Simulation summary

## ordered Cs1.5Na1.5Sb (space group No. 156)
DFT (r2SCAN) results
remark: doubtful
hole effective mass m_h* harmonically averaged over directions: 0.796 m_e

## C8H8N2O2 (space group No. 15), at 1.5 GPa
rVV10 results
remark: doubtful
hole effective mass m_h* harmonically averaged over directions: 3.112 m_e

## C4H10N2O4 (space group No. 56), +2% biaxial strain in the (010) plane, other dimensions held
r²SCAN+D3(BJ)-ATM results
remark: doubtful: the cell isn't fully relaxed
hole effective mass m_h* harmonically averaged over directions: 8.057 m_e
strain-induced change in total energy: 0.850 meV/atom
avg. in-plane stress (+ = tension): 0.675 GPa

## ordered Mg0.25Cd0.75S0.25Te0.75 (space group No. 156)
N12 results
hole effective mass m_h* harmonically averaged over directions: 0.250 m_e

## RbLi2BrCl2 (space group Immm), -1.6% uniaxial strain along [010]
TASK results
remark: doubtful
hole effective mass m_h* harmonically averaged over directions: 1.435 m_e

## InLaS2 (space group No. 166)
AM05 results
hole effective mass m_h* harmonically averaged over directions: 0.380 m_e

## Li3BiSe4 (space group I-42m)
DFT (r2SCAN) results
hole effective mass m_h* harmonically averaged over directions: 0.507 m_e

## Al3In4P4As3 (space group No. 160)
DFT (r2SCAN) results
hole effective mass m_h* harmonically averaged over directions: 0.277 m_e